DFT results

hexagonal diamond tin (#194), -1% biaxial strain in the (11-20) plane by DFT (PBE) => density of states N(E) averaged over approximately E_F ± 0.2 eV 0.053 states/eV per atom, ΔE vs. the undeformed cell 1.840 meV/atom, average in-plane stress (tensile positive) -0.773 GPa
monoclinic InGaO3 by DFT (PBEsol) => lattice parameter along the a axis 13.00 angstrom, lattice parameter b 3.233 angstrom, unit cell dimension c 6.020 angstrom, mass density 6.237 g/cc, average distance from each atom to its closest neighbor 1.903 angstrom, ∠(a, c) of the conventional cell 101.8 deg